Calculated properties

r²SCAN predicts that CaMg$_2$Ag$_2$ (I4/mmm) ((100) plane strained biaxially by +2%) has a c of 12.81 Å, a ρ of 4.305 g/cc, a mean nearest-neighbour (NN) spacing of 2.887 Å, a shortest bond length from Ag to its first coordination sphere of 2.738 Å and a longest Ag–X distance (X = first-shell neighbor) of 2.824 Å.
r²SCAN gives GeTl$_2$Se$_2$O$_8$ (R$\bar{3}$m) (remark: doubtful: two programs disagree under PBEsol) a c of 22.36 Å.
r²SCAN gives SbAsN$_6$ (R3) (under uniaxial strain of +1.5% in the [11$\bar{2}$0] direction) a c of 6.562 Å, a ρ of 4.922 g/cc, a mean nearest-neighbour (NN) spacing of 1.578 Å, a shortest bond length from Sb to its first coordination sphere of 2.160 Å, a longest Sb–X distance (X = first-shell neighbor) of 2.174 Å and a mean ε$_{trans}$ of -0.473 %.
PBEsol gives Sb$_3$AlPAs$_3$ (R3m) (remark: doubtful) a c of 52.91 Å.
r²SCAN gives rhombohedral double perovskite Ba$_2$BiTaO$_6$ ((10$\bar{1}$0) plane strained biaxially by +1%) a c of 14.86 Å, a ρ of 7.966 g/cc, a mean nearest-neighbour (NN) spacing of 2.176 Å, a shortest bond length from O to its first coordination sphere of 1.995 Å, a longest O–X distance (X = first-shell neighbor) of 2.001 Å and an out-of-plane strain normal to (10$\bar{1}$0) of -1.490 %.
PBEsol predicts that K$_2$LiP (R3m) (remark: doubtful) has a c of 19.26 Å.
HSE06 predicts that RbAuC2 (P42/mmc) (remark: doubtful: two programs disagree under PBEsol) has a c of 8.381 Å.
HSE06+D3 gives t-Se ((10$\bar{1}$0) plane strained biaxially by -2.25%) a c of 4.790 Å, a ρ of 4.488 g/cc, a mean nearest-neighbour (NN) spacing of 2.342 Å, a shortest bond length from Se to its first coordination sphere of 2.341 Å and a longest Se–X distance (X = first-shell neighbor) of 2.343 Å. As measured, unstrained Se (hexagonal (gray), P3121) has c = 4.954 Å. As measured, unstrained Se (α, blue, hexagonal, P3121) has a density of 4.79 g/cm³ (293 K).
r²SCAN gives tetragonal SrC2 (I4/mmm) (+1% biaxial strain in the (100) plane) a c of 6.880 Å, a ρ of 3.183 g/cc, a mean nearest-neighbour (NN) spacing of 1.775 Å, a shortest bond length from Sr to its first coordination sphere of 2.812 Å, a longest Sr–X distance (X = first-shell neighbor) of 2.977 Å and an out-of-plane strain normal to (100) of -0.511 %. Experiment gives unstrained SrC2 (CaC2 type, I4/mmm) a = 4.12, c = 6.72 Å. Experiment gives unstrained SrC2 (tetragonal, I4/mmm) a density of 3.2 g/cm³.
PBEsol gives K$_2$H$_6$GeO$_6$ (R$\bar{3}$) (remark: doubtful) a c of 11.66 Å.
PBEsol gives Al$_2$TaC$_3$ (P$\bar{3}$m1) ((10$\bar{1}$0) plane strained biaxially by +1%) a c of 7.571 Å, a ρ of 7.273 g/cc, a mean nearest-neighbour (NN) spacing of 2.155 Å, a shortest bond length from Al to its first coordination sphere of 2.139 Å, a longest Al–X distance (X = first-shell neighbor) of 2.214 Å and an out-of-plane strain normal to (10$\bar{1}$0) of -0.655 %.
r²SCAN predicts that AgTlGeF$_6$ (P312) (remark: doubtful: two programs disagree under PBEsol) has a c of 5.355 Å.
HSE06 gives CuCd2GaSe4 (I-4) (-3.6% biaxial strain in the (110) plane) a c of 11.24 Å, a ρ of 5.745 g/cc, a mean nearest-neighbour (NN) spacing of 2.456 Å, a shortest bond length from Ga to its first coordination sphere of 2.395 Å, a longest Ga–X distance (X = first-shell neighbor) of 2.417 Å and an out-of-plane strain normal to (110) of 3.304 %.
r²SCAN gives NbS (P$\bar{6}$m2) ((10$\bar{1}$0) plane strained biaxially by -1%) a c of 3.281 Å, a ρ of 6.716 g/cc, a mean nearest-neighbour (NN) spacing of 2.511 Å, a shortest bond length from S to its first coordination sphere of 2.511 Å, a longest S–X distance (X = first-shell neighbor) of 2.518 Å and an out-of-plane strain normal to (10$\bar{1}$0) of 0.843 %. Experimentally, unstrained NbS (WC type, P-6m2) has a = 3.32, c = 3.23 Å (S-poor, in equilibrium with Nb, X-ray powder diffraction).
r²SCAN predicts that Mn$_3$Co$_4$Ge (I4/mmm) ((100) plane strained biaxially by +0.8%) has a c of 11.49 Å, a ρ of 8.457 g/cc, a mean nearest-neighbour (NN) spacing of 2.457 Å, a shortest bond length from Co to its first coordination sphere of 2.451 Å, a longest Co–X distance (X = first-shell neighbor) of 2.486 Å and an out-of-plane strain normal to (100) of -0.504 %.
HSE06 gives dreyerite (BiVO$_4$) (under uniaxial strain of +0.8% in the [100] direction) a c of 6.396 Å, a ρ of 6.250 g/cc, a mean nearest-neighbour (NN) spacing of 1.817 Å, a shortest bond length from V to its first coordination sphere of 1.701 Å, a longest V–X distance (X = first-shell neighbor) of 1.702 Å and a mean ε$_{trans}$ of -0.145 %. When unstrained BiVO4 (dreyerite, I41/amd) is measured, the density is 6.25 g/cm³ (X-ray). When unstrained BiVO4 (dreyerite, zircon type, I41/amd) is measured, a = 7.303, c = 6.458 Å.
r²SCAN gives Ga$_5$N$_3$As$_2$ (R3m) ((10$\bar{1}$0) plane strained biaxially by +1%) a c of 44.20 Å, a ρ of 5.734 g/cc, a mean nearest-neighbour (NN) spacing of 2.074 Å, a shortest bond length from N to its first coordination sphere of 1.940 Å, a longest N–X distance (X = first-shell neighbor) of 2.113 Å and an out-of-plane strain normal to (10$\bar{1}$0) of -0.781 %.
r²SCAN gives ordered Rb$_2$Se$_{0.5}$Te$_{0.5}$ (R$\bar{3}$m) ((11$\bar{2}$0) plane strained biaxially by -3.6%) a c of 27.72 Å, a ρ of 3.307 g/cc, a mean nearest-neighbour (NN) spacing of 3.435 Å, a shortest bond length from Se to its first coordination sphere of 3.383 Å, a longest Se–X distance (X = first-shell neighbor) of 3.578 Å and an out-of-plane strain normal to (11$\bar{2}$0) of 3.527 %.
r²SCAN predicts that Cu$_2$PbSTeSe (P2$_1$) (remark: doubtful: two programs disagree under PBEsol) has a c of 7.163 Å and an average Pb-site bond length (4 nearest neighbors) of 2.850 Å.
HSE06+D3 predicts that TiAsPO6F2 (P3m1) (remark: doubtful: two programs disagree under rVV10) has a c of 6.032 Å.
r²SCAN gives CsRbAuF$_6$ (Cm) ((010) plane strained biaxially by +2%) (remark: doubtful: two programs disagree under PBEsol) a c of 5.015 Å, a shortest bond length from Rb to its first coordination sphere of 2.964 Å and a longest Rb–X distance (X = first-shell neighbor) of 3.207 Å.
r²SCAN predicts that NaLiTlSb (R3m) (remark: doubtful: two programs disagree under PBEsol) has a c of 18.38 Å.
r²SCAN+D3(BJ) gives Bi$_2$S$_2$Se (R$\bar{3}$m) (under uniaxial strain of +1.6% in the [1$\bar{1}$00] direction) a c of 28.23 Å, a ρ of 6.845 g/cc, a mean nearest-neighbour (NN) spacing of 2.799 Å, a shortest bond length from S to its first coordination sphere of 2.731 Å, a longest S–X distance (X = first-shell neighbor) of 2.749 Å and a mean ε$_{trans}$ of -0.538 %.
HSE06 predicts that Al4GeAs2Se (I-42m) (remark: doubtful: two programs disagree under PBEsol) has a c of 11.48 Å.
r²SCAN predicts that WNi$_3$Cu$_2$ (P4/mmm) (remark: doubtful: two programs disagree under PBEsol) has a c of 10.01 Å.
r²SCAN predicts that HgCu$_4$ (I4/m) (under uniaxial strain of -1% in the [110] direction) has a c of 3.715 Å, a ρ of 11.36 g/cc, a mean nearest-neighbour (NN) spacing of 2.553 Å, a shortest bond length from Cu to its first coordination sphere of 2.521 Å, a longest Cu–X distance (X = first-shell neighbor) of 2.767 Å and a mean ε$_{trans}$ of 0.442 %.
rVV10 gives SrBi2O4 (R-3m) (+1.5% uniaxial strain along [11-20]) a c of 29.51 Å, a ρ of 6.822 g/cc, a mean nearest-neighbour (NN) spacing of 2.204 Å, a shortest bond length from Sr to its first coordination sphere of 2.568 Å, a longest Sr–X distance (X = first-shell neighbor) of 2.589 Å and a mean ε$_{trans}$ of -0.648 %. Experiment gives unstrained SrBi2O4 (C2/m) a density of 7.392 g/cm³ (from XRD lattice parameters).
r²SCAN predicts that stishovite (SiO$_2$) (under uniaxial strain of -1% in the [100] direction) has a c of 2.677 Å, a ρ of 4.285 g/cc, a mean nearest-neighbour (NN) spacing of 1.762 Å, a shortest bond length from O to its first coordination sphere of 1.762 Å, a longest O–X distance (X = first-shell neighbor) of 1.803 Å and a mean ε$_{trans}$ of 0.271 %. As measured, unstrained SiO2 (stishovite, P42/mnm) has c = 2.666 Å (296 K, X-ray diffraction) and a density of 4.285 g/cm³ (296 K, X-ray diffraction).
r²SCAN gives TaNbCo$_4$Al$_6$ (I4/mmm) ((100) plane strained biaxially by -1%) a c of 19.23 Å, a ρ of 7.241 g/cc, a mean nearest-neighbour (NN) spacing of 2.489 Å, a shortest bond length from Co to its first coordination sphere of 2.418 Å, a longest Co–X distance (X = first-shell neighbor) of 2.464 Å and an out-of-plane strain normal to (100) of 0.775 %.
r²SCAN gives Ba$_2$SrH$_3$O$_3$Br$_3$ (R3) (under uniaxial strain of +1% in the [11$\bar{2}$0] direction) a c of 15.33 Å, a ρ of 4.250 g/cc, a mean nearest-neighbour (NN) spacing of 1.833 Å, a shortest bond length from O to its first coordination sphere of 0.967 Å, a longest O–X distance (X = first-shell neighbor) of 0.967 Å and a mean ε$_{trans}$ of -0.394 %.
r²SCAN predicts that Sr$_2$ZnTe$_2$F$_2$ (P$\bar{4}$m2) ((100) plane strained biaxially by +2.4%) has a c of 9.565 Å, a ρ of 5.092 g/cc, a mean nearest-neighbour (NN) spacing of 2.580 Å, a shortest bond length from Te to its first coordination sphere of 2.676 Å, a longest Te–X distance (X = first-shell neighbor) of 2.709 Å and an out-of-plane strain normal to (100) of -1.214 %.
r²SCAN predicts that La2Zn2PSbO2 (P4mm) (+3% uniaxial strain along [100]) has a c of 9.180 Å, a ρ of 6.140 g/cc, a mean nearest-neighbour (NN) spacing of 2.463 Å, a shortest bond length from La to its first coordination sphere of 2.369 Å, a longest La–X distance (X = first-shell neighbor) of 2.427 Å and a mean ε$_{trans}$ of -0.750 %.